crystal & symmetry & method & computed band gap [eV] \\
\hline
In$_{2}$AlP$_{2}$As & No. 156 & HSE03 & 1.10 \\
Ga2Al4NAs5 & P3m1 & SCAN & 0.00 \\